First-principles data

Crystal & Space group & System & Functional & Result \\
\hline
MAX-phase V$_{2}$GaC & - & F$_{\mathrm{C}}$ center, 1 in 8 & PBEsol & electronic density of states near the Fermi level (within about 0.4 eV) 0.633 states/eV per atom \\
Pd$_{6}$AlSn$_{2}$ & No. 189 & Zn$_{\mathrm{Sn}}$ center, 25% Zn & HSE06 & electronic density of states near the Fermi level (within about 0.4 eV) 0.293 states/eV per atom \\
Mg3YZn3 & P63/m & - & r2SCAN & electronic density of states near the Fermi level (within about 0.4 eV) 0.352 states/eV per atom \\
Y8Pt3PSe4 & R-3m & neutral Y vacancy (next to 3 Pt and 3 Se), 32-atom cell & optPBE-vdW & electronic density of states near the Fermi level (within about 0.4 eV) 0.587 states/eV per atom \\
Co2FeSi & Fm-3m & In substituting for Fe, 1 in 8 & BEEF-vdW & electronic density of states near the Fermi level (within about 0.4 eV) 0.951 states/eV per atom; degree of spin polarisation around E$_{F}$ -63.29 %; total magnetic moment per cell 40.38 Bohr magnetons; max. atomic spin moment m$_{s}$ 2.839 Bohr magnetons \\
ZrTiSe$_{4}$ & No. 10 & As$_{\mathrm{Se}}$ center (next to 1 Ti and 2 Zr), 1 in 16 & HLE17 & electronic density of states near the Fermi level (within about 0.4 eV) 0.254 states/eV per atom \\
CsCl-type RuSi & - & Cu$_{\mathrm{Ru}}$ center, 1 in 16 & r2SCAN+rVV10 & electronic density of states near the Fermi level (within about 0.4 eV) 0.203 states/eV per atom \\
Zr$_{2}$CrTi$_{3}$ & No. 194 & - & TM & electronic density of states near the Fermi level (within about 0.4 eV) 1.411 states/eV per atom \\
CoAl$_{3}$ & No. 136 & - & r2SCAN & electronic density of states near the Fermi level (within about 0.4 eV) 0.299 states/eV per atom \\
Ca$_{4}$AuAg$_{2}$In & No. 166 & La$_{\mathrm{Ca}}$ center (14-fold site), 1 in 16 & PBEsol & electronic density of states near the Fermi level (within about 0.4 eV) 0.597 states/eV per atom \\
Mn$_{2}$FeGa & No. 225 & V$_{\mathrm{Ga}}^{×}$ center, 32-atom cell & PBEsol & electronic density of states near the Fermi level (within about 0.4 eV) 1.087 states/eV per atom; degree of spin polarisation around E$_{F}$ 28.84 %; total magnetic moment per cell 51.71 Bohr magnetons; max. atomic spin moment m$_{s}$ 2.490 Bohr magnetons \\
Zr5ZnSn3 & P63/mcm & Ag substituting for Zn, 1 in 4 & r2SCAN & electronic density of states near the Fermi level (within about 0.4 eV) 0.690 states/eV per atom \\